Calculated properties

CdSbP (space group C2)
functional: HSE06
shortest center-to-vertex distance in the Cd coordination polyhedron: 2.656 angstrom
maximum first-shell bond length around cadmium: 2.947 angstrom

CdZn$_2$SSe$_2$ (space group #8)
functional: r²SCAN
shortest center-to-vertex distance in the Cd coordination polyhedron: 2.548 angstrom
maximum first-shell bond length around cadmium: 2.647 angstrom

CdHgZn2Te4 (space group Cm)
functional: HSE06
shortest center-to-vertex distance in the Cd coordination polyhedron: 2.818 angstrom
maximum first-shell bond length around cadmium: 2.837 angstrom

Mg$_2$CdZnO$_4$ (space group #8)
functional: r²SCAN
shortest center-to-vertex distance in the Cd coordination polyhedron: 2.143 angstrom
maximum first-shell bond length around cadmium: 2.180 angstrom